formula, case, functional, remark, cobalt 2p3/2 electron binding energy below the Fermi level after calibration against a single experimental peak [eV]
bare Co(0001), "surface Co atom (bonded to 9 Co, and to 2 C of the adsorbate; 0.1 Å above the adsorbate-free surface's top heavy atom; one of 2 alike) beside intact adsorbed pyrrole, coverage 1.19 per nm²", r²SCAN ΔSCF on r²SCAN+rVV10 geometries, "its lab check passed, but had no case like this; its calibration, in a metal, may not carry over; about the mean of a spin-split line", 778.35